We ran r2SCAN on SiPb (I-4m2) and found that its average volume per atom is 24.2 Å³ per atom.

We ran PBE on Ta2NbSi6 (C222) and found that its average volume per atom is 14.7 Å³ per atom.